Computed values

Task: estimate the optB86b-vdW result for Mn2FeCoC4 (space group I-4).
Answer: density of states within about 0.2 eV of the Fermi level 0.434 states/eV per atom, spin polarisation near the Fermi level -92.36 % and largest spin moment on one atom 0.711 μB

Q: What does PET-OMat-S (machine-learned potential) give for LaCuAl4Ge2 (space group R-3m)?
A: The formation energy is -0.37 eV per atom.

Task: estimate the GGA-PBEsol result for Ca2TiO4 (space group P4122) (+1% uniaxial strain parallel to [001]).
Answer: hole mass (harmonic mean over directions) 1.956 m_e, energy relative to the unstrained cell 0.089 meV/atom and uniaxial stress, positive in tension 0.405 GPa

Q: What does rev-vdW-DF2 give for Zr3W3C5 (space group Cm) ((001) biaxial strain, ε = -1%)?
A: The density of states within about 0.4 eV of the Fermi level is 0.368 states/eV per atom, the energy relative to the unstrained cell is 3.616 meV/atom and the mean in-plane stress, positive in tension is -4.593 GPa.

Q: What does M11-L give for cristobalite-type GeO2 (space group P41212)?
A: The hole mass (harmonic mean over directions) is 3.008 m_e.

Q: What does BLYP give for Ca2Fe2N3 (space group C2/m)?
A: The density of states within about 0.2 eV of the Fermi level is 0.644 states/eV per atom.

Q: What does r²SCAN give for Mg2GaN (space group R-3m)?
A: The volume is 15.5 Å³ per atom.

Task: estimate the r²SCAN result for Yb2CN2Cl2 (space group C2/m).
Answer: mean electron effective mass 1.03 electron masses

Task: estimate the r²SCAN result for CaCd5As4 (space group P-3m1).
Answer: density 6.285 g/cm³, mean distance to the nearest neighbour 2.779 Å, lattice constant a 4.385 Å, lattice constant c 14.31 Å and mean distance from the Cd site to its first shell of neighbours 2.819 Å

Q: What does optB86b-vdW give for Ti8Ru3Cu5 (space group P4mm) (remark: doubtful: it includes the strain energy of another functional's geometry)?
A: The formation energy is -0.17 eV per atom.

Task: estimate the PET-MAD-S 1.6 (machine-learned potential) result for Zr3MoC4 (space group R-3m).
Answer: volume 12.3 Å³ per atom

Task: estimate the DFT-LDA result for HfZr2S4Se2 (space group P-3m1).
Answer: onset of strong absorption (10 per μm) 1.352 eV, reflectance at 589 nm 42.42 %, refractive index at 589 nm 3.090, extinction coefficient at 589 nm 2.176, refractive index at 193 nm 1.680 and extinction coefficient at 193 nm 1.869